{"formula": "MoRh6Ga", "sg": "P4/mmm", "case": "-1.2% uniaxial strain along [100]", "xc": "SevenNet-0 (machine-learned potential)", "E_strain [meV/atom]": 1.090, "uniaxial stress (tension positive) [GPa]": -2.054}
{"formula": "CoGaGe", "sg": "P4/nmm", "case": "-1.2% biaxial strain in the (001) plane", "xc": "GGA-PBEsol", "E_strain [meV/atom]": 3.375, "average in-plane stress (tensile positive) [GPa]": -3.093}
{"formula": "La3Cu3Bi4", "sg": "#220", "case": "uniaxial [110] strain of +2%", "xc": "r²SCAN", "E_strain [meV/atom]": 3.160, "uniaxial stress (tension positive) [GPa]": 2.021}
{"formula": "cubic TiS2", "sg": "Fd-3m", "case": "-0.8% uniaxial strain along [001]", "xc": "r2SCAN-L", "E_strain [meV/atom]": 0.316, "uniaxial stress (tension positive) [GPa]": -0.490}
{"formula": "Ca4Mg2As2BiSb", "sg": "#8", "case": "uniaxial [001] strain of +0.5%", "xc": "SevenNet-0 (machine-learned potential)", "E_strain [meV/atom]": 0.083, "uniaxial stress (tension positive) [GPa]": 0.188}
{"formula": "Y2WMoGe2C", "sg": "Cm", "case": "-1.5% uniaxial strain along [001]", "xc": "r²SCAN", "E_strain [meV/atom]": 2.141, "uniaxial stress (tension positive) [GPa]": -2.426}
{"formula": "L10 NiPt", "case": "+4.5% [001]/[100] shear strain", "xc": "PET-OMat-S (machine-learned potential)", "E_strain [meV/atom]": 9.415, "shearing stress [GPa]": 5.046}
{"formula": "Cu2HgSnTe4", "sg": "#121", "case": "uniaxial [001] strain of -1.2%", "xc": "r²SCAN", "E_strain [meV/atom]": 0.479, "uniaxial stress (tension positive) [GPa]": -0.439}